Simulation summary

Si-terminated IrSi(011) slab (axes b < a < c) carrying adsorbed SiHN(CH₃)₂ / RPBE//rev-vdW-DF2 (remark: the same calculation in rev-vdW-DF2 missed its lab check) / formation energy (against CH4(g), NH3(g), SiH4(g) and H2(g)) 0.64 eV
atomic H adsorbed on Al-terminated θ-CuAl2(001) precovered with 13.7 O per nm², 1.46 nm² cell / optB88-vdW//rev-vdW-DF2 (remark: the same calculation in rev-vdW-DF2 missed its lab check on clean surfaces; the surface itself rearranges; the layer rearranges into a lower form than its reference; the layer has a lower arrangement that the search missed; may include a further rebuilding of the surface) / formation energy (against H2(g)) -0.28 eV / change in adsorption energy from the clean surface (positive if weaker) -0.14 eV
interstitially incorporated O₂ molecule in amorphous indium-gallium oxide (In:Ga molar ratio of 1:1), at a site beside a void where it rests at charge 0 as a triplet O2 molecule, with O bonded to no metal, and O bonded to no metal, Fermi level at the conduction band minimum, against O2 gas / HISS (remark: a learned potential made the glass; not checked against measurements, and a related check on crystals missed; without dispersion; one site in one model) / formation energy (charge 0) 1.23 eV / formation energy (charge -1) 0.17 eV / formation energy (charge -2) -0.70 eV
cyclo[C(CC)CHCH(O)CHCH] adsorbed on Ru(10-11) / rev-vdW-DF2 (remark: this method missed its lab check) / formation energy (against CH4(g), H2O(g) and H2(g)) 6.46 eV
atomic H adsorbed on Co/Si-terminated CoSi2(110) / optB88-vdW//rev-vdW-DF2 (remark: the same calculation in rev-vdW-DF2 missed its lab check) / formation energy (against H2(g)) -0.23 eV
BCl₂(ads) on Rh(111) / r2SCAN+rVV10//rev-vdW-DF2 (remark: the same calculation in rev-vdW-DF2 missed its lab check; the slab's lower magnetic state isn't used) / formation energy (against HCl(g), BH3(g) and H2(g)) -3.53 eV
Ti(C2H5)F3 adsorbed on Al-terminated Al3Ti(110) / RPBE//rev-vdW-DF2 (remark: the same calculation in rev-vdW-DF2 missed its lab check) / formation energy (against Ti(s), CH4(g), HF(g) and H2(g)) -3.61 eV
F on O's site in amorphous InGaZnO4 (cooled at 3 K/ps), mean over sites, Fermi level at the conduction band minimum, against ½F2 and ½O2 / HISS (remark: a learned potential made the glass; not checked against measurements; some sites trap no further electrons) / formation energy (charge +1) -0.36 eV
SiCl adsorbed on Si-terminated tetragonal MoSi2(112) precovered with 12.1 O per nm², 1.24 nm² cell / r2SCAN+rVV10//rev-vdW-DF2 (remark: the same calculation in rev-vdW-DF2 missed its lab check on clean surfaces; the surface itself rearranges; the layer rearranges into a lower form than its reference; may include a further rebuilding of the surface) / formation energy (against SiH4(g), HCl(g) and H2(g)) -0.22 eV / change in adsorption energy from the clean surface (positive if weaker) 0.91 eV
CHNH adsorbed on the silicon-terminated (021) face of the C49 polymorph of TiSi₂ (a axis shortest, b axis longest) / r2SCAN+rVV10//rev-vdW-DF2 (remark: the same calculation in rev-vdW-DF2 missed its lab check) / formation energy (against CH4(g), NH3(g) and H2(g)) 1.21 eV
O_i near the a-HfO₂/a-InGaZn₄O₇ interface, 3.3 Å into the amorphous InGaZn4O7 from interface 1, bonded to 1 O + 2 Zn at charge 0, bonded to 1 Hf + 3 Zn at charge -2, Fermi level at the VBM of amorphous InGaZn4O7, against O2 molecules / HSE06 (remark: one site in one model; not checked against measurements) / formation energy (charge 0) 1.05 eV
CH adsorbed on (101̄1)-oriented ε-TaN terminated by nitrogen atoms / rev-vdW-DF2 (remark: this method missed its lab check) / formation energy (against CH4(g) and H2(g)) 0.24 eV